When ThZn₂ [P6/mmm, #191] ([11̄00]–[112̄0] shear strain: +3.6%) is calculated with r²SCAN, the electronic density of states near the Fermi level (within about 0.2 eV) is 1.038 states/eV per atom, the ⟨v_F⟩ is 3.456 10⁵ m/s, the strain energy E_s is 4.653 meV/atom and the shearing stress (τ) is 1.904 GPa. We ran MS2 on InSe [P6₃/mmc, #194] (cell parameters taken from InTe) and found that its electronic density of states near the Fermi level (within about 0.2 eV) is 0.448 states/eV per atom. When TiVSi4 [F222] is calculated with GGA-PBE, the electronic density of states near the Fermi level (within about 0.2 eV) is 0.336 states/eV per atom. When ordered CuIn₀.₅Al₁.₅ [Fmm2, #42] ([001]–[010] shear strain: +2.25%) is calculated with AM05, the electronic density of states near the Fermi level (within about 0.2 eV) is 0.338 states/eV per atom, the strain energy E_s is 1.109 meV/atom and the shearing stress (τ) is 1.033 GPa.